Computed values

With DFT-PBEsol, we obtain for orthorhombic Ta₂NbSi₆ (space group C222) (+2.4% uniaxial strain along [010]) an a of 4.748 Å, a unit cell dimension b of 8.462 Å, a cell parameter along the c axis of 6.544 Å, a ρ of 7.875 g/cm^3, a mean distance to the closest neighbouring atom of 2.569 Å and a distance from tantalum to the closest atom in its first coordination shell of 2.608 Å.
Calculations on rock-salt indium(III) nitride (space group Fm3̄m) (at 12 GPa) with DFT-PBEsol yield an a of 4.552 Å, a ρ of 9.070 g/cm^3, a mean distance to the closest neighbouring atom of 2.276 Å, a distance from nitrogen to the closest atom in its first coordination shell of 2.276 Å, a distance from N to its farthest first-shell neighbor of 2.276 Å and a ΔV/V of -5.611 %. As measured, InN (wurtzite, P63mc) at ambient pressure has a density of 6.78 g/cm³.